Simulation summary

When w-AlN:Gd with Gd at 8.33% of cation sites ((0001) film at -2% biaxial strain, one quasi-random Al44Gd4N48 cell, single domain) is calculated with r²SCAN+rVV10, the clamped-ion piezoelectric constant e33 is -0.59 C/m², the internal-strain part of the piezoelectric constant e33 is 1.81 C/m² and the clamped-ion elastic constant C33 is 473 GPa. We ran DD-r²SCAN on the P_Ge-B_Ge associate in germanium-I (in its lowest form at each charge) and found that its relaxation volume (charge 0) is -27.2 Å³, its slope of the formation energy with tensile biaxial strain in the (001) plane (charge 0) is 163 meV/%, its slope of the formation energy with tensile strain under uniaxial stress along [110] (charge 0, minimum over orientations) is 78 meV/% and its slope of the formation energy with tensile strain under uniaxial stress along [110] (charge 0, maximum over orientations) is 82 meV/%. We ran r²SCAN+rVV10 on (tert-butylimido)tris(dimethylamido)tantalum adsorbed on amorphous SiO2 with 4.1 OH per 100 Å² of surface (1.45 nm² cell) (remark: not checked against measurements; one patch of a glass that a learned potential made; the slab has a lower form) and found that its molecular adsorption energy (negative if bound) is -1.41 eV. When the band of the Si-Cl stretch of Cl bonded to Si (mixed with the motion of the slab's own bonds; the lower in wavenumber of 2 such; 7 modes per cell) on Si(100)-(2×1), with one Cl on each dimer atom (1.2 nm² cell) is calculated with DFT (PBEsol) (remark: not checked against measurements), the infrared intensity (per cell, field normal to the surface) is 0.0 km/mol. When a Ga atom (neighbours O at 1.79, 1.82, 1.85 and 1.95 Å; nearest metal Zn at 3.12 Å) in amorphous InGaZnO4 of low density (4.75 g/cm³) (defect-free, quenched sample 4) is calculated with DFT (r2SCAN) (remark: not checked against measurements; a learned potential made the glass), the initial-state Ga 1s binding-energy shift (relative to its element's mean in the defect-free film) is 0.26 eV. We ran LAK + Landauer transport on Ni segregated to the Σ7 (21-30)[0001] symmetric tilt GB in hexagonal close-packed Ru (substituting for Ru, 1.64 solute atoms per nm²) (remark: the same calculation in r2SCAN missed its lab check on pure metals' clean boundaries; may not be converged) and found that its specific resistance added to the clean boundary's is -0.005 fΩ m², its specific resistance is 0.574 fΩ m², its mean electron reflection probability is 45.7 % and its Landauer conductance per area is 0.7969 ×10¹⁵ S/m². We ran CCSD(T)//PBE0-D3(BJ) on the gas-phase reaction Ca(NEt2)2 → Ca(NHEt)(NEt2) + C2H4 (remark: not checked against measurements) and found that its reaction enthalpy at 298 K is 84.5 kJ/mol. When amorphous TaC with one added Ag atom (relaxed from the largest voids, mean over sites) is calculated with RPBE on r²SCAN geometries (remark: the same calculation in r2SCAN missed its lab check; a learned potential made the glass; other atoms move most in some hops; the glass settled further at some sites; some hops don't start from their lowest state; single hops understate the barrier to diffusion), the barrier of the easiest single hop is 1.56 eV and the solution energy at the easiest hop's saddle (against bulk Ag) is 2.61 eV.